First-principles data

We ran GFN1-xTB (tight binding) on ordered Sn$_{0.1}$Ge$_{0.1}$Si$_{0.8}$ in R3m, rhombohedral (-0.75% (0001) biaxial strain) and found that its energy relative to the unstrained cell is 1.291 meV/atom and its mean in-plane stress, positive in tension is -1.127 GPa.
We ran DFT (PBEsol) on Y$_{2}$O$_{2}$Te (yttrium oxytelluride) in I4/mmm, tetragonal and found that its volume is 19 Å³/atom.
When MnRuCo$_{2}$Pt$_{2}$Ni$_{2}$ in P4/mmm, tetragonal (-3.6% (001) biaxial strain) is calculated with r2SCAN meta-GGA, the volume is 12 Å³/atom.
We ran DFT (PBE) on CoNi$_{2}$Si$_{6}$ in P-3m1, trigonal and found that its volume is 13 Å³/atom.